Computed values

Compound & Space group & Theory & Result \\
\hline
CaPt$_{4}$Sb$_{2}$ & P4$_{2}$/mnm, tetragonal & r²SCAN & mean Ca Bader volume 13.9 Å³; mean Pt Bader volume 20.9 Å³; mean Sb Bader volume 20.0 Å³ \\
Tl8Se3Br2 & C2/m & r²SCAN+rVV10 & mean Tl Bader volume 33.8 Å³; mean Se Bader volume 31.8 Å³; mean Br Bader volume 34.7 Å³ \\